Computed values

r2SCAN meta-GGA predicts that a Zn atom (bonded to 4 O; 3.10 Å from the defect) at an O vacancy with one H 4.8 Å away (charge -1; as H on metal; the missing O was bonded to 1 In and 2 Zn; the metals nearest to the vacant site are In at 1.4 Å, Zn at 2.0 Å, Zn at 2.5 Å, Zn at 3.1 Å and Zn at 3.3 Å) in amorphous In-Ga-Zn oxide (In:Ga:Zn = 1:1:2) (remark: such values missed their lab check; a learned potential made the glass; metals trap two of the electrons, and in HSE06 such forms are almost never as stable as charge +1) has a quadrupole coupling C_Q of ⁶⁷Zn of -20.6 MHz and a field-gradient asymmetry η of 0.33.
HSE06 on r2SCAN geometries predicts that a Zn atom (bonded to 4 O at 1.95 to 2.09 Å) in amorphous oxide of Ga and Zn in the atomic ratio 1:5 (defect-free, melt-quenched sample 7) (remark: such values missed their lab check; a learned potential made the glass; the sign means little, as η is near 1) has a quadrupole coupling C_Q of ⁶⁷Zn of 17.8 MHz.
r2SCAN meta-GGA gives a Zn atom (bonded to 4 O; 3.88 Å from the defect) at an O vacancy (charge 0; the missing O was bonded to 2 In and 2 Zn; nearest metals Zn at 2.1 Å, Zn at 2.2 Å, In at 2.3 Å, In at 2.6 Å and Zn at 3.3 Å) in amorphous In-Zn oxide (In:Zn = 1:2) (remark: such values missed their lab check; a learned potential made the glass; the sign means little, as η is near 1) a quadrupole coupling C_Q of ⁶⁷Zn of -8.4 MHz and a field-gradient asymmetry η of 0.91.
r2SCAN meta-GGA predicts that a Zn atom (bonded to 4 O; 3.94 Å from the defect) at interstitial H (charge +1; as a hydroxyl; nearest metals Zn at 2.4 Å, Zn at 2.4 Å, Zn at 2.6 Å, Ga at 2.8 Å and Zn at 2.8 Å) in amorphous phase of In-Ga-Zn-O with 1:3:6 cation stoichiometry (remark: such values missed their lab check; a learned potential made the glass; includes a lasting rearrangement of the glass) has a quadrupole coupling C_Q of ⁶⁷Zn of -19.3 MHz and a field-gradient asymmetry η of 0.88.
HSE06 on r2SCAN geometries predicts that a Zn atom (neighbours O at 1.81, 1.84 and 2.04 Å; nearest metal Zn at 2.79 Å; 2.12 Å from the defect) at an O vacancy (charge +2; the missing O was bonded to 1 Ga and 3 Zn; nearest metals Zn at 2.1 Å, Zn at 2.3 Å, Zn at 2.5 Å, Ga at 3.1 Å and Zn at 3.3 Å) in amorphous oxide of Ga and Zn in the atomic ratio 1:2 (remark: such values missed their lab check; a learned potential made the glass; includes a lasting rearrangement of the glass; the sign means little, as η is near 1) has a quadrupole coupling C_Q of ⁶⁷Zn of 50.9 MHz and a field-gradient asymmetry η of 0.92.
HSE06 on r2SCAN geometries gives a Zn atom (bonded to 4 O; 3.69 Å from the defect) at an O vacancy (charge 0; the missing O was bonded to 1 In and 3 Zn; nearest metals Zn at 1.3 Å, Zn at 1.5 Å, Zn at 2.1 Å, In at 2.6 Å and In at 3.4 Å) in amorphous oxide of In and Zn in the atomic ratio 1:5 (remark: such values missed their lab check; a learned potential made the glass; includes a lasting rearrangement of the glass) a quadrupole coupling C_Q of ⁶⁷Zn of 36.4 MHz.
r2SCAN meta-GGA predicts that a Zn atom (bonded to 4 O; 3.14 Å from the defect) at an O vacancy holding two H (charge 0; as two H on metals; the missing O was bonded to 3 In and 1 Zn; nearest metals In at 2.0 Å, Zn at 2.3 Å, In at 2.5 Å, In at 2.5 Å and Zn at 2.6 Å) in amorphous phase of In-Ga-Zn-O with 2:1:3 cation stoichiometry (remark: such values missed their lab check; a learned potential made the glass) has a quadrupole coupling C_Q of ⁶⁷Zn of 41.2 MHz and a field-gradient asymmetry η of 0.10.
LAK on r2SCAN geometries predicts that a Zn atom (bonded to 4 O; 3.08 Å from the defect) at an O vacancy holding one H (charge -1; as H on metal; the missing O was bonded to 1 In and 3 Zn; nearest metals Zn at 1.9 Å, Zn at 2.1 Å, Zn at 2.1 Å, In at 2.2 Å and Zn at 3.1 Å) in amorphous oxide of In and Zn in the atomic ratio 1:3 (remark: such values missed their lab check; a learned potential made the glass; it may ionize in a larger cell; metals trap two of the electrons, and in HSE06 such forms are almost never as stable as charge +1) has a quadrupole coupling C_Q of ⁶⁷Zn of 26.7 MHz.
LAK on r2SCAN geometries gives a Zn atom (bonded to 4 O; 3.42 Å from the defect) at an O vacancy (charge 0; the missing O was bonded to 3 Ga; nearest metals Ga at 1.6 Å, Ga at 1.7 Å, Zn at 3.4 Å, Zn at 3.4 Å and Ga at 3.5 Å) in amorphous oxide of Ga and Zn in the atomic ratio 2:1 (remark: such values missed their lab check; a learned potential made the glass; includes a lasting rearrangement of the glass; the sign means little, as η is near 1) a quadrupole coupling C_Q of ⁶⁷Zn of -12.4 MHz.
HSE06 on r2SCAN geometries gives a Zn atom (bonded to 5 O; to 4 O without the defect; 2.55 Å from the defect) at interstitial H (charge -1; as a hydroxyl; nearest metals Zn at 2.3 Å, Zn at 2.5 Å, Zn at 2.5 Å, Zn at 2.6 Å and Zn at 2.9 Å) in amorphous In-Ga-Zn oxide (In:Ga:Zn = 1:1:4) (remark: such values missed their lab check; a learned potential made the glass; metals trap two of the electrons, and in HSE06 such forms are almost never as stable as charge +1; includes a lasting rearrangement of the glass) a quadrupole coupling C_Q of ⁶⁷Zn of 18.7 MHz.